Within GGA-PBEsol, the (001) facet of wolframite indium tantalate (10.3 Å film) is found to have an ionisation energy of 6.77 eV.

Within r²SCAN, the (010) surface of Ba2CaF6 (space group Immm) (5.9 Å film) is found to have an ionisation energy of 8.24 eV.

The (100) facet of orthorhombic MgHgTe2 (space group Pmn2_1) (9.2 Å film) was studied in HISS+SOC, where its ionisation energy equals 5.90 eV.

Within r²SCAN, the (010) facet of monoclinic Ga3Al3Sb2PAs3 (space group Cm) (6.1 Å film) is found to have an ionisation energy of 5.42 eV.